DFT results

Crystal & System & Method & Coherence fraction κ_C/(κ_P + κ_C) at 300 K from r2SCAN BTE calculations with one element's mass modified [%] & Four-phonon contribution to the total scattering rate of heat-carrying phonons at 300 K with one element's mass modified (BTE, r2SCAN) [%] & Λ_50 at 300 K (phonon BTE, r2SCAN, mass of one element changed) [nm] & Lattice thermal conductivity along the a axis at 300 K from the Boltzmann transport equation in r2SCAN with the atomic mass of one element changed [W m-1 K-1] & κ_l,b (300 K, BTE, r2SCAN, mass substitution on one element) [W m-1 K-1] & κ_L along c at 300 K (r2SCAN BTE, mass of one atomic species changed) [W m-1 K-1] \\
\hline
langasite-type TaGa3Ba3Si2O14 & temperature: 300, mass of: Ba, mass: 87.6 & Boltzmann equation in r2SCAN, with Ba's mass set to 87.6 & 14.42 & 6.5 & 42.4 & 2.44 & 2.44 & 3.67 \\